DFT results

| compound | space group | method | mean As-site bond distance (CN = 6) [Å] |
|---|---|---|---|
| Bi₂As₄SeTe₈ | Cm, #8 | r²SCAN+D3(BJ) | 2.913 |
| Ge₂As₂STe₄ | Cm, #8 | PBE | 2.968 |
| Ge2As2S2Te3 | Cm | r2SCAN | 2.932 |
| AsSbSTe₂ | Cm, #8 | PBEsol | 2.833 |